Computed values

formula & case & method & remark & quadrupole coupling C_Q of ⁷¹Ga [MHz] \\
\hline
amorphous-phase InGaZnO4 & Ga atom (bonded to 4 O; 3.95 Å from the defect) at an O vacancy (charge 0; the missing O was bonded to 2 In and 1 Ga; nearest metals Ga at 1.7 Å, In at 1.9 Å, In at 2.7 Å, In at 3.5 Å and In at 3.6 Å) & HSE06 on r2SCAN geometries & such values missed their lab check; a learned potential made the glass & -12.7 \\